Calculated properties

With PET-OMAD-S (machine-learned potential), we obtain for Nb₃Ru₂Mo₂ in R3̄m, no. 166 a shear modulus (VRH average) of 75.20 GPa, a polycrystalline Young's modulus (Hill) of 203.2 GPa, an elastic modulus C11 of 332.8 GPa, an elastic modulus C12 of 176.6 GPa, an elastic modulus C13 of 178.2 GPa and an elastic modulus C33 of 313.6 GPa. With PBEsol, we obtain for MgBeGe₂P₄ in I4̄, no. 82 (under biaxial strain of -1.2% in the (001) plane) a lowest zone-center optical phonon frequency (negative if imaginary) of 106.4 cm⁻¹.